First-principles data

Calculations on C7H6BrN3O4S2 in P1, triclinic with DSH yield a calculated minimum direct band gap of 6.149 eV. Calculations on ScAl6GaN8 in P3m1 (+3.6% uniaxial strain along [0001], other dimensions held) with HSE06 yield a calculated band gap E_g of 3.6 eV. With PBEsol, we obtain for BaCaMnO4 in I4mm a calculated band gap E_g of 0.5 eV. Calculations on dicalcium aluminate in Immm, orthorhombic (constrained to the Sr2Al2O5 lattice) with HSE06 yield a calculated minimum direct band gap of 3.700 eV. Calculations on Co3Cu5 in P4mm with SevenNet-l3i5 (machine-learned potential) yield a C44 of 88.63 GPa and a VRH Poisson's ratio of 0.367. With PET-OMat-S (machine-learned potential), we obtain for SnAu in Pm-3m an isotropic shear modulus μ (Hill approximation) of 2.98 GPa, a VRH Young's modulus of 8.82 GPa, an E − E(P63/mmc) of 131.8 meV/atom, a VRH Poisson's ratio of 0.480, a longitudinal wave speed c_L in a polycrystal of 2.562 km s⁻¹ and a polycrystalline transverse sound velocity of 0.505 km s⁻¹. In experiments on SnAu (δ, P63/mmc), the Young's modulus is 71 GPa (polycrystal, resonance) and the Poisson's ratio is 0.3 (polycrystal, resonance). Calculations on Cd3ZnSTe3 in P3m1, trigonal with PBEsol (remark: doubtful: the gap is so narrow that the bands may be crossed or inverted) yield a calculated minimum direct band gap of 0.026 eV. With r2SCAN+SOC, we obtain for Zr2B3 in Cmcm, orthorhombic (uniaxial strain ε = +2% along [001]) an average DOS within approximately ±0.2 eV of the Fermi level of 0.355 states/eV per atom.